[SbOF3(OH)2]2- (solvent: water), octahedral, singlet; B3LYP-D4/C-PCM with no outer waters; shortest Sb–F bond distance 2.010 angstrom; longest Sb–F bond 2.016 angstrom; Sb–O(oxo) bond distance 1.889 angstrom; shortest Sb–OH bond length 2.017 angstrom; Sb–OH bond length (max) 2.022 angstrom